Calculated properties

[DFT-PBEsol] face-centered cubic cobalt metal, nickel on a lattice site (remark: the same calculation in RPBE missed its lab check): isotropic elastic dipole (positive for lattice expansion) = -0.2 eV
[r2SCAN+rVV10] hydroxyl-covered monoclinic HfO₂(1̄11) with OH densities of 2.3 nm⁻² (terminal) and 2.3 nm⁻² (bridging), surface O atom (bonded to H and 2 Hf, and to Hf of the adsorbate; donating an H bond to O; 0.5 Å below the adsorbate-free surface's top heavy atom) beside intact adsorbed Hf(MeCp)2Me(OMe), coverage 0.76 per nm²: d_O-H = 1.00 Å, shortest O–Hf bond = 2.20 Å, longest O-Hf bond distance = 2.24 Å, r(O_surf–Hf_ads) = 2.62 Å, donated H-bond length (H···O) = 1.66 Å
[rev-vdW-DF2//r2SCAN+rVV10] Si₀.₅Ge₀.₅(001)-2×1 with H surface coverage, in-plane lattice constant fixed to that of Si (ε = −2.0%), reaction H* + H* → H2(g) (recombinative desorption) at the two atoms of one dimer (Ge-H and Ge-H), 2.36 nm² cell (remark: not checked against measurements; one random arrangement of the alloy; other bonds change too; the surface rearranged as it relaxed): reaction energy including product desorption = 1.01 eV, E_rxn, adsorbed final state, no desorption = 0.95 eV, product desorption energy = 0.05 eV
[rev-vdW-DF2] reaction of adsorbed Al(CH₃)₂ with adsorbed RhF₆ to form adsorbed Al(CH₃)₂F and RhF₅ on Rh(111) (remark: the saddle is only one stage's, and another may be higher; DFT didn't follow the whole path): Rh–F distance in the transition state, breaking bond = 2.07 Å, dTS(Al-F), forming bond = 3.08 Å, modulus of the imaginary harmonic frequency of the transition structure on a rigid slab = 75 cm-1, net adsorbate charge at the transition state from Bader analysis = -0.67 e, zero-point vibrational energy correction to the forward reaction barrier = -0.04 eV
[DFT (r2SCAN)] carborundum (P6₃mc, No. 186), C vacancy at the Si core of the basal 90° Shockley partial, 4H polytype, Burgers vector 1/3⟨1-100⟩, line along ⟨11-20⟩, glide plane (0001), core structure: glide set, with the double-period reconstruction, one defect per 12.3 Å of line (remark: this method missed its lab check in Si): defect–dislocation binding energy at midgap EF, q = 0 at the core and q = +2 in the bulk, positive for attraction = 2.57 eV, binding energy to the dislocation in charge state +2 (positive = attractive) = 1.47 eV, binding energy to the dislocation in charge state +1 (positive = attractive) = 2.07 eV, binding energy to the dislocation in charge state 0 (positive = attractive) = 2.63 eV, binding energy to the dislocation in charge state -1 (positive = attractive) = 2.97 eV, binding energy to the dislocation in charge state -2 (positive = attractive) = 2.99 eV
[harmonic transition-state theory on rev-vdW-DF2] reaction Ru(cyclo[C(CH(CH3)2)CHCHC(CH2)CHCH])(chd)* → Ru(chd)* + cyclo[C(CH(CH3)2)CHCHC(CH2)CHCH]* on Ru(0001), chd: 1,3-cyclohexadiene (remark: this method missed its lab check on barriers): log10 kf(200 °C) in s⁻¹ = 4.6, log10 kf(300 °C) in s⁻¹ = 6.0, log10 kf(400 °C) in s⁻¹ = 7.0, log₁₀(k_−1/s⁻¹), reverse step, per site with θ = 1 for each reacting adsorbate, T = 300 °C = 2.6
[LAK on r2SCAN geometries] amorphous In-Ga-Zn oxide (In:Ga:Zn = 2:1:2), Zn atom (bonded to 4 O at 1.90 to 2.08 Å) (the higher in coupling of 2 such), defect-free, quenched sample 4 (remark: such values missed their lab check; a learned potential made the glass): ⁶⁷Zn NMR quadrupolar coupling parameter C_Q = 18.5 MHz
[rev-vdW-DF2//r2SCAN+rVV10] clean (110) facet of W, dichlorodimethylsilane adsorbed, 1.13 nm² cell (remark: this method missed its lab check on desorption): molecular adsorption energy (negative if bound) = -0.68 eV
[r2SCAN+rVV10] TiN (100), bare, reaction RuCp2 → C10H9Ru* + H* (by C-H scission, with the H going to the surface's N; RuCp2 = bis(cyclopentadienyl)ruthenium) at a full inhibitor layer of trimethoxy(propyl)silane (bound by Si(nPr)(OMe)3 → SiC5H13O2* + CH3O*; 1.7 per nm²), less one molecule per cell,, 1.78 nm² cell: Bader atomic charge of the Ti atom taking part in the reaction, at the transition state = 1.87 e, Bader atomic charge of the N atom taking part in the reaction, at the transition state = -1.74 e, Bader atomic charge of the C atom taking part in the reaction, at the transition state = -0.43 e, Bader atomic charge of the H atom taking part in the reaction, at the transition state = 0.36 e
[ωB97M-V with measured sublimation enthalpies and rev-vdW-DF2's formation energy of the solid] reaction 3 Rh(CH2CHCH2)(CO)2(g) + 4 SiH4(g) → Rh3Si4(s) + 3 CH3CHCH2(g) + 6 CO(g) + 13/2 H2(g) (remark: this method missed its lab check): ΔrH(298 K) = -6.88 eV
[harmonic transition-state theory on r2SCAN+rVV10//rev-vdW-DF2] elementary step CH₂CHC* + O* → CHCHC* + OH* on Ir(111) (remark: the same calculation in rev-vdW-DF2 missed its lab check on barriers): lg(kf/s⁻¹) at 200 °C, site-normalised, unit coverages = -1.2, lg(kf/s⁻¹) at 300 °C, site-normalised, unit coverages = 1.3, lg(kf/s⁻¹) at 400 °C, site-normalised, unit coverages = 3.1, log₁₀(k_−1/s⁻¹), reverse step, per site with θ = 1 for each reacting adsorbate, T = 300 °C = 3.5
[DFT-PBEsol] Sr₂TiO₄:La,Na (RP structure, 2 La_Sr and 2 Na_Sr per 4 f.u.), lowest arrangement found, stress-free, space group Cmm2 (remark: not checked against measurements): calculated energy gap = 2.12 eV
[ωB97M(2)//PBE0-D3(BJ)] gas-phase reaction SnCl3(OiPr) → SnCl3(OH) + propene (remark: not checked against measurements): reaction enthalpy at 298 K = 68.8 kJ/mol
[DFT-PBEsol] single W atom adsorbed on the pristine β-Mo₂N(001) surface, unreacted with the surface (remark: the same calculation in r2SCAN+rVV10 missed its lab check; rests on an intact structure that is metastable against reacting with the surface): atomic binding energy to the surface, referenced to the atom in vacuum (positive if bound) = 6.37 eV
[DFT (r2SCAN)] elemental silicon, interstitial germanium atom, net spin 0 μB at charge +2 and 1 μB at charge +1 (remark: one charge is never the lowest (negative U); such values missed their lab check): reorganization energy in charge state +2, from the optimized geometry of charge state +1 = 0.18 eV, Huang–Rhys factor on the q = +2 potential energy surface, starting from the q = +1 structure = 13, effective vibrational energy ħΩ of the charge +2 state along the +2/+1 configuration coordinate = 14 meV, effective vibrational energy ħΩ of the charge +1 state along the +2/+1 configuration coordinate = 10 meV, emission FWHM at 0 K for hole capture in charge state +1 = 0.14 eV
[HISS] interstitial hydrogen in low-density amorphous InGaZnO₄ (4.75 g/cm³) (remark: a learned potential made the glass; only 16 of 32 sites gave a value; leaves out levels buried in the valence band): inter-site standard deviation of the occupied Kohn-Sham eigenvalue of H, charge -1 = 0.15 eV
[transition-state theory on r2SCAN on r2SCAN+rVV10 geometries] amorphous HfSiO4, one Ne atom (remark: not checked against measurements; a learned potential made the glass; uncertain by an order of magnitude or more; a real film may be far more permeable; in some cells the top is approximate, as no saddle converged): log10 of the permeation coefficient in mol/(m·s·Pa) (low-pressure limit, 25 °C, median of 5 cells) = -29.5, log10 of the permeation coefficient in mol/(m·s·Pa) (low-pressure limit, 200 °C, median of 5 cells) = -23.7, log10 of the permeation coefficient in mol/(m·s·Pa) (low-pressure limit, 400 °C, median of 5 cells) = -20.8, log10 of the permeation coefficient in mol/(m·s·Pa) (low-pressure limit, 900 °C, median of 5 cells) = -17.8
[r2SCAN+rVV10//rev-vdW-DF2] CHCHCHCCH* → CHCHCH* + CHC* on Si-terminated TaSi₂(101̄2) (remark: not checked against measurements): energy of reaction with all species adsorbed separately = -1.02 eV
[HSE06 (partly with r2SCAN force constants) + T-matrix and Boltzmann transport] wurtzite BeO (P63mc), interstitial H, charge +1, no free-carrier scattering, 1e20 defects/cm³, averaged over directions (remark: the same calculation in r2SCAN missed its lab check on dopants that give free carriers; the defect's scattering is probably a little low; rough, as an atom is too loosely held to be harmonic): κL (300 K, massless defect, IFC perturbation only) = 178 W/m-K
[HSE06 on r2SCAN geometries] gallium mononitride (F4̄3m, No. 216), twinned slab bounded by two (111) twin boundaries three interplanar spacings apart, both faces together: potential energy offset for electrons across the fault, cation-face side minus anion-face side = 0.191 eV
[RPBE ΔSCF on r2SCAN+rVV10 geometries] bare C54-TiSi2(001), C atom (in C3H9Pt; bonded to 3 H and Pt, and to Ti of the surface; one of 2 alike) of reacted Pt(MeCp)Me3 (split into C3H9Pt (on Si and Ti) and C6H7 (on Ti)), coverage 0.64 per nm² (remark: its lab check passed, but had no case like this; the thin slab distorts; the surface is metastable, as it has a lower form; other products may be lower): C 1s core-level binding energy (CLBE, Fermi-level reference, aligned to one measured peak) = 284.37 eV
[ωB97M-V/SMD//B3LYP-D4] F⁻-induced Y–O bond scission in the Y₂O₃ model cluster YCl₂(H₂O)-OY(OH)₂(H₂O) in water, 3 further explicit waters, etchant at 1 mol/L, an alternative to the lowest path found, a path on which the metal first binds the new group (remark: this method missed its lab check; the metal has fewer neighbors than in many solids, so may react far more easily than its film; the metal may hold too few waters; ωB97M-V's barriers on metals are below measured ones; forms with a further bridge, which can be much lower, were left out): Gibbs free energy barrier at 25 °C (largest rise from the reactants or any preceding minimum) = 53.4 kJ/mol
[rev-vdW-DF2] SiH₂N(CH₃)₂* → SiHN(CH₃)₂* + H* on Mo(111) (remark: this method missed its lab check): barrier height from the adsorbed reactant to the transition state = 0.25 eV
[B3LYP-D4/C-PCM] second intermediate in the aqueous cleavage of the Si-O bond of SiF3-OSi(OSiH3)3 (a cluster model of SiO2) by HF with H3O⁺, 3 further explicit waters, etchant at 1 mol/L, its parts already together, associative path; at this point: adduct: distance between the central Si and the leaving O = 1.770 Å
[RPBE//rev-vdW-DF2] Al(C₂H₅)₃ adsorbed on (111)-oriented, Al/Sc-terminated Al₃Sc after prior adsorption of 6.9 Cl atoms per nm², 1.16 nm² cell (remark: the same calculation in rev-vdW-DF2 missed its lab check on clean surfaces): chemisorption or physisorption energy (negative if bound) = 0.35 eV
[r2SCAN+rVV10 + SOC] In_Sn defect in a free-standing 1T-SnSe₂ monolayer (remark: one charge is never the lowest in HSE06 (negative U); such values missed their lab check): (0/+) donor level above the valence band = 0.11 eV, (0/+) donor level below the conduction band = 0.97 eV, (+1/0) transition level referenced to vacuum = -6.18 eV, (−/0) acceptor level above the valence band = 0.40 eV, (−/0) acceptor level below the conduction band = 0.68 eV, (0/-1) transition level referenced to vacuum = -5.90 eV
[r2SCAN+rVV10] AlEt3 adsorbed on fluorinated α-Al2O3(0001), with 15.3 bridging F per nm², coverage 0.73 per nm², intact (remark: not checked against measurements; counts from the monomer, though the vapour can be largely dimers): E_slab+ads − E_slab − E_ads,free = -0.57 eV
[binary-encounter-Bethe (BEB) theory on Hartree-Fock orbitals with an ωB97M-V threshold] gaseous AlMe3(PMe3), name: trimethyl(trimethylphosphine)aluminium (remark: not checked against measurements): maximum total electron-impact ionization cross section = 24.8 Å², position of the maximum in the electron ionisation cross-section = 68 eV
[DFT (LDA)] polar o-Hf₀.₅Zr₀.₅O₂ with 3.12% of the cations replaced by Be and 1.56% of the O sites left vacant as compensation, (001) film at 0% biaxial strain, one quasi-random Zr16Hf15BeO63 cell (remark: not checked against measurements): unit-cell edge length a = 5.191 Å, unit-cell edge b = 4.995 Å, cell parameter c = 5.031 Å
[detailed balance with unit sticking on r2SCAN+rVV10//rev-vdW-DF2] SiClI₃ on Si-terminated tetragonal WSi₂(112) (remark: the same calculation in rev-vdW-DF2 missed its lab check on binding energies; an adsorbate has partly split): log10(kd/s⁻¹) for desorption at 200 °C = 6.2, log10(kd/s⁻¹) for desorption at 300 °C = 8.0, log10(kd/s⁻¹) for desorption at 400 °C = 9.2
[DFT (r2SCAN)] V_O with added S near the a-Al₂O₃/a-InGa₃Zn₂O₈ interface, 0.7 Å into the amorphous Al2O3 from interface 1 (remark: one site in one model; includes a wider rearrangement of the stack; not checked against measurements): energy gain on capture of a free S atom (positive if bound) without change of the charge state +1 = 3.40 eV
[RPBE] isolated Rh adatom at a close-packed step edge of Ta(110) (remark: the same calculation in r2SCAN+rVV10 missed its lab check on metal adatoms): adsorption energy at the step foot, relative to the free atom (negative = bound) = -6.496 eV